Crystal & Symmetry & Functional & Remark & Net moment [μB per atom] \\
\hline
PaCl4F & I4/m & r2SCAN+rVV10 & - & 0.00 \\
Lu2MnPt2 & Immm & PBEsol & - & 0.00 \\
sodium thallium lanthanum fluoride NaTl$_{2}$LaF$_{6}$ & C2/c & r2SCAN+rVV10 & - & 0.00 \\
silver bromide AgBr & P6$_{3}$/mmc & r²SCAN & - & 0.00 \\
LaAuO & P4/nmm & r2SCAN+rVV10 & - & 0.00 \\
NaVCl3 & R-3 & r2SCAN+U & the magnetic order is undecided & 0.60 \\
NH$_{4}$NiCl$_{3}$ & P6$_{3}$ & r²SCAN & - & 0.00 \\
thallium zirconium sulfide Tl$_{2}$ZrS$_{3}$ & P2$_{1}$/m & PBE & - & 0.00 \\
Sc2Sn3I8Br4 & C2/m & r2SCAN+rVV10 & - & 0.00 \\
indium tungsten oxide In$_{2}$WO$_{6}$ & P4$_{2}$/mnm & r²SCAN & - & 0.00 \\
sodium niobium oxide NaNbO$_{3}$ & R$\bar{3}$c & r²SCAN & - & 0.00 \\
MnF3 & C2/m & HSE06 & - & 0.00 \\
Ba$_{2}$InBSe$_{5}$ & Pmm2 & r²SCAN & - & 0.00 \\
calcium telluride CaTe & P6$_{3}$/mmc & PBE & - & 0.00 \\
chromium titanium oxide CrTiO$_{3}$ & P$\bar{1}$ & r2SCAN+U & - & 0.00 \\
MgAs2 & I4122 & r2SCAN+rVV10 & - & 0.00 \\
Pd2Se3S & P21 & r2SCAN+rVV10 & - & 0.00 \\
AgZn$_{2}$BS$_{4}$ & P$\bar{4}$2m & r2SCANh & - & 0.00 \\
rubidium sodium manganese fluoride Rb$_{2}$NaMnF$_{6}$ & I4/mmm & r2SCAN+U & the magnetic order is undecided & 0.40 \\
lithium calcium tin sulfide Li$_{2}$CaSnS$_{4}$ & I$\bar{4}$2m & r2SCAN+rVV10 & - & 0.00 \\
lithium thorium manganese silicide LiThMnSi$_{2}$ & P4$_{2}$/mmc & r²SCAN & - & 0.68 \\
intermetallic GdPdGa & Pnma & PBE & - & 0.00 \\
NaLiSi$_{3}$O$_{7}$ & Pca2$_{1}$ & r²SCAN & - & 0.00 \\
Tl7Fe2O2Cl8 & I4/mmm & r²SCAN & - & 0.00 \\
neodymium gallium nitride Nd$_{3}$GaN & Pm$\bar{3}$m & PBE & 4f moments left out & 0.00 \\
iron nitride Fe$_{6}$N$_{5}$ & R$\bar{3}$m & r²SCAN & - & 0.00 \\
Cs$_{2}$GaSbBr$_{6}$ & Fm$\bar{3}$m & r2SCAN+rVV10 & - & 0.00 \\
cubic double perovskite Sr$_{2}$NiIrO$_{6}$ & - & r²SCAN & - & 0.00 \\
strontium copper iron oxide Sr$_{4}$Cu$_{2}$Fe$_{2}$O$_{9}$ & C2/m & r2SCAN+rVV10 & - & 0.00 \\
Cu2O3 & R-3c & r²SCAN & - & 0.00 \\
rubidium manganese titanium bromide Rb$_{2}$MnTiBr$_{6}$ & Pmma & r2SCAN+U+rVV10 & - & 0.00 \\
Li$_{2}$C$_{2}$O$_{4}$ & C2/m & r²SCAN & - & 0.00 \\